[PBEsol] NiSi in Pmmn, -0.75% biaxial strain in the (001) plane: density of states within about 0.2 eV of the Fermi level = 0.287 states/eV per atom, mean Fermi velocity = 5.794 10⁵ m/s
[PET-MAD-S 1.6+D3(BJ) (machine-learned potential)] cadmium zinc sulfide CdZnS2 in P-4m2: energy relative to the P3m1 structure = -18.74 meV/atom
[PBE] WMoAl10 intermetallic in P312 (remark: doubtful: it includes the strain energy of another functional's geometry): formation energy = -0.20 eV per atom
[PBE] CuGaSTe in I212121, biaxially strained by -0.8% in the (010) plane (remark: doubtful: the gap is so narrow that the bands may be inverted): mean electron effective mass = 0.05 electron masses
[PW91] lead oxide PbO, two-dimensional (2D) nanosheet, both in-plane lattice constants changed by +1%: electron affinity = 2.14 eV
[PET-OMAD-S (machine-learned potential)] gallium aluminum oxide Ga3AlO6 in Cm, biaxially strained by -1.5% in the (010) plane: energy relative to the unstrained cell = 5.374 meV/atom, mean in-plane stress, positive in tension = -5.577 GPa
[PBE] Ir2Pd intermetallic in I4/mmm, under uniaxial strain of -3% in the [001] direction: lattice constant a = 2.783 Å, lattice constant c = 11.34 Å, density = 18.57 g/cm³, mean distance to the nearest neighbour = 2.689 Å, shortest distance from Ir to its first shell of neighbours = 2.649 Å, longest distance from Ir to its first shell of neighbours = 2.783 Å
[PBEsol] K2In2IClBr2 in P4mm (remark: without LO-TO splitting): highest zone-center phonon frequency = 128 cm⁻¹